When half-Heusler ThNiSn is calculated with r²SCAN+rVV10, the bulk modulus B_0 is 109 GPa.
When Au1 La3 O1 (Pnma, orthorhombic) is calculated with r2SCAN meta-GGA, the bulk modulus B_0 is 69 GPa.
When Ag1 Sc2 Si2 (P4/mbm, tetragonal) is calculated with DFT (PBEsol), the bulk modulus B_0 is 109 GPa.
We ran r²SCAN+rVV10 on NbTe4 (P4/ncc) and found that its bulk modulus B_0 is 42 GPa.
We ran r2SCAN meta-GGA on ScTi2Al5 (I4/mmm) and found that its bulk modulus B_0 is 104 GPa.
We ran r2SCAN meta-GGA on Be1 C2 Mo4 (Cmcm, orthorhombic) and found that its bulk modulus B_0 is 268 GPa.
When TaMn3Ni12 (Im-3m) is calculated with r2SCAN meta-GGA, the bulk modulus B_0 is 194 GPa.
We ran r2SCAN meta-GGA on Co3GaGe2 (P6/mmm) and found that its bulk modulus B_0 is 145 GPa.
When Ti3Cu2O (P4132) is calculated with r²SCAN+rVV10, the bulk modulus B_0 is 169 GPa.
When La1 O1 S1 (Cmce, orthorhombic) is calculated with r2SCAN meta-GGA, the bulk modulus B_0 is 93 GPa.
We ran r2SCAN meta-GGA on Cr1 O1 Sc1 Se2 (Pnma, orthorhombic) and found that its bulk modulus B_0 is 71 GPa.
When Er3 Ni6 Sn5 (Immm, orthorhombic) is calculated with r2SCAN meta-GGA, the bulk modulus B_0 is 115 GPa.
We ran r²SCAN+rVV10 on ordered Ba0.25Sr2.75AlO4F (P422, tetragonal) and found that its bulk modulus B_0 is 104 GPa.
We ran DFT-LDA on HfSBr (R3m) and found that its bulk modulus B_0 is 45 GPa.
When Bi2 O1 S2 (P4/nmm, tetragonal) is calculated with r²SCAN+rVV10, the bulk modulus B_0 is 72 GPa.
When μ-Nb6Fe7 (R-3m, rhombohedral) is calculated with r2SCAN meta-GGA, the bulk modulus B_0 is 175 GPa.
We ran r²SCAN+U on Ruddlesden-Popper Sr4Fe3O10 and found that its bulk modulus B_0 is 145 GPa.
When ordered Hf0.25Zr0.75N (P-3m1, trigonal) is calculated with r2SCAN meta-GGA, the bulk modulus B_0 is 260 GPa.
We ran r2SCAN meta-GGA on Cr3 In1 Mn2 Se8 (R-3m, rhombohedral) and found that its bulk modulus B_0 is 70 GPa.
When Ca4SiN4 (P21/c) is calculated with r2SCAN meta-GGA, the bulk modulus B_0 is 92 GPa.
When Ge1 Se6 Si2 (C2/c, monoclinic) is calculated with r²SCAN+rVV10, the bulk modulus B_0 is 27 GPa.
We ran r2SCAN meta-GGA on Co1 Ge1 La1 (P4/nmm, tetragonal) and found that its bulk modulus B_0 is 62 GPa.
We ran r2SCAN meta-GGA on GdMgScO4 (Pnma) and found that its bulk modulus B_0 is 163 GPa.
We ran r2SCAN meta-GGA on Hf1 Sc2 Se4 (Cmmm, orthorhombic) and found that its bulk modulus B_0 is 67 GPa.